Calculated properties

the binding of C3H2O4²⁻ to [Ti(H2O)6]³⁺ in water to give [Ti(C3H2O4)(H2O)4]⁺ and 2 H2O (ligand, in any protonation state: malonate) was studied in ωB97M-V/SMD//B3LYP-D4 with 12 explicit outer waters (remark: this method missed its lab check; the method's mean absolute error on like measurements is 2.5 log units), where its binding constant expressed as log10 K at 25 °C equals 10.2 and its ΔrG° at 25 °C equals -58.4 kJ mol⁻¹. Within ωB97M-V/SMD//B3LYP-D4 with 12 explicit outer waters, the complexation equilibrium [Fe(NO3)(H2O)5]⁺ + NO3⁻ ⇄ [Fe(NO3)2(H2O)3] + 2 H2O in water (ligand, in any protonation state: nitrate) (remark: this method missed its lab check; the method's mean absolute error on like measurements is 2.5 log units) is found to have a binding constant expressed as log10 K at 25 °C of 2.6 and a ΔrG° at 25 °C of -14.8 kJ mol⁻¹. [In(C6H5N3)(H2O)5]^3+ + C6H5N3 <=> [In(C6H5N3)2(H2O)4]^3+ + H2O (aqueous) (ligand, in any protonation state: benzotriazole) was studied in ωB97M-V/SMD//B3LYP-D4 with 12 explicit outer waters (remark: this method missed its lab check; the method's mean absolute error on like measurements is 2.5 log units), where its binding constant expressed as log10 K at 25 °C equals 2.3 and its ΔrG° at 25 °C equals -12.9 kJ mol⁻¹. Within ωB97M-V/C-PCM//B3LYP-D4 with no outer waters, the reaction [Pt(NH2OH)(H2O)3]²⁺ + NH2OH ⇌ [Pt(NH2OH)2(H2O)2]²⁺ + H2O in aqueous solution (ligand, in any protonation state: hydroxylamine) (remark: the same calculation in ωB97M-V/SMD missed its lab check) is found to have a binding constant expressed as log10 K at 25 °C of 13.0. Within r2SCAN-D4/SMD//B3LYP-D4 with no outer waters, the ligand substitution [Pd(CH3N5)(OH)(H2O)2]⁺ + CH2N5⁻ → [Pd(CH2N5)(CH3N5)(OH)(H2O)] + H2O in aqueous solution (ligand, in any protonation state: 5-aminotetrazolate) (remark: the same calculation in ωB97M-V/SMD missed its lab check; the method's mean absolute error on like measurements is 10.1 log units) is found to have a binding constant expressed as log10 K at 25 °C of 13.4. Within ωB97M-V/SMD//B3LYP-D4 with no outer waters, the complex formation step Au(CH2N5)(H2O) + CH2N5⁻ ⇄ Au(CH2N5)2⁻ + H2O in aqueous medium (ligand, in any protonation state: 5-aminotetrazolate) (remark: this method missed its lab check; the method's mean absolute error on like measurements is 9.3 log units) is found to have a binding constant expressed as log10 K at 25 °C of 12.2 and a ΔrG° at 25 °C of -69.7 kJ mol⁻¹. [CeF2(H2O)6]²⁺ + F⁻ = [CeF3(H2O)5]⁺ + H2O in aqueous solution was studied in ωB97M-V/SMD//B3LYP-D4 with 12 explicit outer waters (remark: this method missed its lab check; the method's mean absolute error on like measurements is 2.5 log units), where its binding constant expressed as log10 K at 25 °C equals 5.8 and its ΔrG° at 25 °C equals -33.1 kJ mol⁻¹. I⁻ binding to [NiI(H2O)5]⁺ in water (giving [NiI2(H2O)4] + H2O) was studied in PBE0-D3(BJ)/SMD//B3LYP-D4 with no outer waters (remark: the same calculation in ωB97M-V/SMD missed its lab check; the method's mean absolute error on like measurements is 10.0 log units), where its binding constant expressed as log10 K at 25 °C equals 1.8. Within PBE0-D3(BJ)/SMD//B3LYP-D4 with 12 explicit outer waters, the reaction [Sn(C6H4O2)(H2O)2] + C6H4O2²⁻ ⇌ [Sn(C6H4O2)2]²⁻ + 2 H2O in aqueous solution (ligand, in any protonation state: catecholate) (remark: the same calculation in ωB97M-V/SMD missed its lab check; the method's mean absolute error on like measurements is 3.3 log units) is found to have a binding constant expressed as log10 K at 25 °C of 9.0. Within ωB97M-V/SMD//B3LYP-D4 with 12 explicit outer waters plus a DLPNO-CCSD(T) correction found without them, the aqueous equilibrium [Pd(C2O4)(H2O)2] + C2O4²⁻ ⇌ [Pd(C2O4)2]²⁻ + 2 H2O (ligand, in any protonation state: oxalate) (remark: the same calculation in ωB97M-V/SMD missed its lab check; the method's mean absolute error on like measurements is 2.3 log units) is found to have a binding constant expressed as log10 K at 25 °C of 5.2. the binding of C3H2O4²⁻ to [Au(C3H3O4)(OH)(H2O)2]⁺ in water to give [Au(C3H2O4)2]⁻ and 3 H2O (ligand, in any protonation state: malonate) was studied in r2SCAN-D4/SMD//B3LYP-D4 with no outer waters (remark: the same calculation in ωB97M-V/SMD missed its lab check; the method's mean absolute error on like measurements is 10.1 log units), where its binding constant expressed as log10 K at 25 °C equals 31.5. the reaction [Mn(C2H8N2)(H2O)4]²⁺ + C2H8N2 ⇌ [Mn(C2H8N2)2(H2O)2]²⁺ + 2 H2O in aqueous solution (ligand, in any protonation state: ethylenediamine) was studied in LC-ωPBE-D3(BJ)/SMD//B3LYP-D4 with no outer waters (remark: the same calculation in ωB97M-V/SMD missed its lab check; the method's mean absolute error on like measurements is 10.4 log units), where its binding constant expressed as log10 K at 25 °C equals 9.3. Within ωB97M-V/SMD//B3LYP-D4 with no outer waters, the binding of C3H2O4²⁻ to [Mn(H2O)6]³⁺ in water to give [Mn(C3H2O4)(H2O)4]⁺ and 2 H2O (ligand, in any protonation state: malonate) (remark: this method missed its lab check; the method's mean absolute error on like measurements is 9.3 log units) is found to have a binding constant expressed as log10 K at 25 °C of 33.3 and a ΔrG° at 25 °C of -190.3 kJ mol⁻¹. [Cr(C3H4N2)(H2O)5]^3+ + C3H4N2 <=> [Cr(C3H4N2)2(H2O)4]^3+ + H2O (aqueous) (ligand, in any protonation state: pyrazole) was studied in ωB97M-V/SMD//B3LYP-D4 with no outer waters (remark: this method missed its lab check; the method's mean absolute error on like measurements is 9.3 log units), where its binding constant expressed as log10 K at 25 °C equals 3.7 and its ΔrG° at 25 °C equals -20.9 kJ mol⁻¹. Within r2SCAN-D4/SMD//B3LYP-D4 with 12 explicit outer waters, the binding of C2O4²⁻ to [Ir(H2O)6]³⁺ in water to give [Ir(C2O4)(H2O)4]⁺ and 2 H2O (ligand, in any protonation state: oxalate) (remark: the same calculation in ωB97M-V/SMD missed its lab check; the method's mean absolute error on like measurements is 2.9 log units) is found to have a binding constant expressed as log10 K at 25 °C of 13.1. Within PBE0-D3(BJ)/SMD//B3LYP-D4 with no outer waters, the solution equilibrium [Co(SO4)(H2O)5]^+ + SO4^2- <=> [Co(SO4)2(H2O)4]^- + H2O (water as solvent) (ligand, in any protonation state: sulfate) (remark: the same calculation in ωB97M-V/SMD missed its lab check; the method's mean absolute error on like measurements is 10.0 log units) is found to have a binding constant expressed as log10 K at 25 °C of 16.4.